With mBJ, we obtain for YScAl₄N₆ [Pm] a hole effective mass (harmonic mean over directions) of 0.560 m_0.
With DFT-PBEsol, we obtain for ordered In₀.₃₇₅Ga₀.₁₂₅Al₀.₅P₀.₇₅As₀.₂₅ [Cm] a hole effective mass (harmonic mean over directions) of 0.218 m_0.
With r²SCAN+D4, we obtain for triarsenic acid (H₅As₃O₁₀) [P1̄] a hole effective mass (harmonic mean over directions) of 5.277 m_0.
Calculations on Sn2Ge2Te3S3 [P21] with optB88-vdW yield a hole effective mass (harmonic mean over directions) of 0.736 m_0.
Calculations on Bi3SbSe2Te4 [Cm] with DFT (LDA) (remark: doubtful: the gap is so narrow that the bands may be inverted) yield a hole effective mass (harmonic mean over directions) of 0.095 m_0.
Calculations on a sheet of InGa2Se2S [Cm] (1 layer) with r²SCAN+rVV10 yield a hole effective mass (harmonic mean over directions) of 2.481 m_0.
Calculations on Hf₂Sn₂S₅O₃ [Cm] with DFT-PBE yield a hole effective mass (harmonic mean over directions) of 0.928 m_0.
With r²SCAN+D3(BJ)-ATM, we obtain for Li₃Al₂GaO₆ [C2/m] a hole effective mass (harmonic mean over directions) of 1.335 m_0, a G_Hill of 107.7 GPa, a Young's modulus E in the Hill approximation of 262.2 GPa and a highest Γ-point phonon frequency of the simulation cell of 680.7 1/cm.
Calculations on CsTlTiF₆ [P3m1] with WC (remark: doubtful) yield a hole effective mass (harmonic mean over directions) of 2.584 m_0.
Calculations on a 2D form of skippenite (Bi₂Se₂Te) (1 ML) with DFT (LDA) yield a hole effective mass (harmonic mean over directions) of 0.670 m_0.
With r²SCAN+D3(BJ), we obtain for HfSSe [C2/m] a hole effective mass (harmonic mean over directions) of 0.282 m_0.
With MS2, we obtain for a sheet of BN [P-6m2] (2 layers) a hole effective mass (harmonic mean over directions) of 1.434 m_0.